Task: estimate the PBEsol+DMFT result for Ti4MnCu3 (P4/mmm).
Answer: max. long-lived d moment (PM state) 0.572 μ_B, maximum instantaneous local moment of a d shell 1.832 μ_B and ratio of the quasiparticle effective mass to the band mass 1.430

Task: estimate the PBEsol+DMFT result for Mo3Nb2Ti (Cmmm) (ε_biax = +0.75% in the (010) plane).
Answer: max. long-lived d moment (PM state) 0.138 μ_B, maximum instantaneous local moment of a d shell 1.769 μ_B and ratio of the quasiparticle effective mass to the band mass 1.126

Task: estimate the DFT-PBEsol result for Gd2BaSe3 (C2/m) (under biaxial strain of +1.6% in the (100) plane, other dimensions fixed).
Answer: magnetic moment 0.00 μ_B/atom

Q: What does MACE-MPA-0 (machine-learned potential) give for Cr4BC (I422) (ε_biax = +1.6% in the (001) plane)?
A: The strain energy per atom is 9.688 meV per atom and the average in-plane stress (tensile positive) is 10.63 GPa.